B3LYP-D4/C-PCM run on first intermediate in the aqueous cleavage of the Si-N bond of Si(CH2SiH3)(OH)2-NHSiH3 (a cluster model of SiCN) by F⁻ with NH4⁺, 3 further explicit waters, etchant at 1 mol/L, its parts already together, associative path; at this point: adduct finished: d(Si–N) for the bond to the leaving group = 1.742 Å, new-bond length d(Si–F) = 1.870 Å, entering group–reaction centre–leaving group bond angle = 85 deg
B3LYP-D4/C-PCM run on third intermediate in the aqueous cleavage of the Si-N bond of Si(NH2)F2-N(SiH3)2 (a cluster model of silicon nitride) by HF2⁻ with NH4⁺, 3 further explicit waters, etchant at 1 mol/L, its parts already together, associative path; at this point: adduct finished: d(Si–N) for the bond to the leaving group = 1.818 Å
B3LYP-D4/C-PCM run on TS1 for F⁻ cleaving the Si-N bond of Si(NH2)3-NH2, a Si3N4 cluster model, in water, 6 further explicit waters, etchant at 1 mol/L, associative path; at this point: Si-F forms finished: d(Si–N) for the bond to the leaving group = 1.778 Å, modulus of the imaginary frequency ωi = 152 cm^-1, bond-forming Si–F distance = 2.282 Å, ∠(incoming group···central atom–leaving group) = 175 deg
B3LYP-D4/C-PCM run on the intermediate in the aqueous cleavage of the Si-N bond of Si(OH)2F-NHSiH3 (a cluster model of silicon nitride) by H3PO4 with H3O⁺, 3 further explicit waters, etchant at 1 mol/L, its parts already together, associative path; at this point: adduct finished: d(Si–N) for the bond to the leaving group = 1.858 Å
B3LYP-D4/C-PCM run on fourth transition structure for aqueous-phase cleavage of Si-N in SiF3-NHSi(NH2)3 by HF2⁻ ion, as a cluster model of silicon nitride, 3 further explicit waters, etchant at 1 mol/L, associative path; at this point: Si-N breaks finished: d(Si–N) for the bond to the leaving group = 3.283 Å, modulus of the imaginary frequency ωi = 82 cm^-1
B3LYP-D4/C-PCM run on fifth intermediate in the aqueous cleavage of the Si-N bond of Si(NH2)2(OH)-NHSiH3 (a cluster model of silicon nitride) by HF with acetic acid, 3 further explicit waters, etchant at 1 mol/L, its parts already together, associative path; at this point: adduct finished: d(Si–N) for the bond to the leaving group = 2.001 Å, new-bond length d(Si–F) = 1.715 Å, entering group–reaction centre–leaving group bond angle = 85 deg
ωB97X-D3(BJ) run on transition state of the gas-phase ligand exchange Ti(N(CH3)2)4 + SiH2Cl2 → TiH(N(CH3)2)3 + SiHCl2N(CH3)2, step 1 of 2 on the singlet surface finished: Si–N separation for the bond created by the reaction = 1.87 Å, Mayer bond index of the Si-N bond that the reaction creates = 0.74
B3LYP-D4/C-PCM run on third reaction intermediate for HF-induced rupture of the Si-N bond in a SiF3-N(SiH3)2 cluster representing silicon nitride, in aqueous solution, 4 further explicit waters, etchant at 1 mol/L, associative path; at this point: adduct finished: d(Si–N) for the bond to the leaving group = 2.005 Å, new-bond length d(Si–O) = 1.828 Å, entering group–reaction centre–leaving group bond angle = 87 deg
B3LYP-D4/C-PCM run on third transition state for Si–N bond cleavage by aqueous HF in the silicon nitride cluster model SiF3-N(SiH3)2, 2 further explicit waters, etchant at 1 mol/L, associative path; at this point: Si-O forms finished: d(Si–N) for the bond to the leaving group = 1.954 Å, modulus of the imaginary frequency ωi = 68 cm^-1, bond-forming Si–O distance = 2.991 Å, ∠(incoming group···central atom–leaving group) = 89 deg
B3LYP-D4/C-PCM run on third transition state of NH3-aided water attack on the silicon nitride model cluster Si(NH2)(OH)2-NH2 in aqueous solution (Si–N cleavage pathway), 3 further explicit waters, etchant at 1 mol/L, associative path; at this point: Si-N breaks finished: d(Si–N) for the bond to the leaving group = 2.725 Å, modulus of the imaginary frequency ωi = 114 cm^-1
B3LYP-D4/C-PCM run on the second transition state in the aqueous cleavage of the Si-N bond of SiF3-NHSiH3 (a cluster model of silicon nitride) by acid hydrolysis with H3O⁺, 6 further explicit waters, etchant at 1 mol/L, associative path; at this point: H transfer finished: d(Si–N) for the bond to the leaving group = 1.736 Å, modulus of the imaginary frequency ωi = 263 cm^-1
B3LYP-D4/C-PCM run on the third transition state in the aqueous cleavage of the Si-N bond of Si(NH2)(OH)2-NH2 (a cluster model of silicon nitride) by HF with H3PO4, 3 further explicit waters, etchant at 1 mol/L, its parts already together, associative path; at this point: Si-O breaks finished: d(Si–N) for the bond to the leaving group = 1.929 Å, modulus of the imaginary frequency ωi = 108 cm^-1
B3LYP-D4/C-PCM run on intermediate no. 3 in the aqueous reaction of the OH⁻ anion that cleaves the Si-N bond of Si(OH)3-NH2, a silicon-nitride cluster model, 2 further explicit waters, etchant at 1 mol/L, associative path; at this point: adduct finished: d(Si–N) for the bond to the leaving group = 2.075 Å
B3LYP-D4/C-PCM run on first activated complex in the rupture of the Si–N bond of Si(NHSiH3)3–NH2 (a cluster mimicking silicon nitride) by NH2O⁻ in aqueous medium, 3 further explicit waters, etchant at 1 mol/L, associative path; at this point: Si-O forms and H transfer finished: d(Si–N) for the bond to the leaving group = 1.737 Å, modulus of the imaginary frequency ωi = 229 cm^-1, bond-forming Si–O distance = 2.365 Å, ∠(incoming group···central atom–leaving group) = 78 deg
B3LYP-D4/C-PCM run on first intermediate (IM1) in the aqueous reaction of the OH⁻ ion with SiF3-N(SiH3)2 (silicon nitride cluster model, Si-N cleavage), 4 further explicit waters, etchant at 1 mol/L, associative path; at this point: adduct (remark: a structure keeps a stray imaginary mode) finished: d(Si–N) for the bond to the leaving group = 1.743 Å, new-bond length d(Si–O) = 1.713 Å, entering group–reaction centre–leaving group bond angle = 122 deg
B3LYP-D4/C-PCM run on first intermediate in the aqueous cleavage of the Si-N bond of Si(NH2)2(OH)-NH2 (a cluster model of silicon nitride) by HF with HCl, 3 further explicit waters, etchant at 1 mol/L, its parts already together, associative path; at this point: adduct finished: d(Si–N) for the bond to the leaving group = 1.959 Å
B3LYP-D4/C-PCM run on the first transition state in the aqueous cleavage of the Si-N bond of Si(OSi(OH)3)(OH)2-NHSiH3 (a cluster model of nitride with silica on it) by water (helped by NH3), 3 further explicit waters, etchant at 1 mol/L, associative path; at this point: Si-O forms and H transfer finished: d(Si–N) for the bond to the leaving group = 1.720 Å, modulus of the imaginary frequency ωi = 634 cm^-1, bond-forming Si–O distance = 2.130 Å, ∠(incoming group···central atom–leaving group) = 85 deg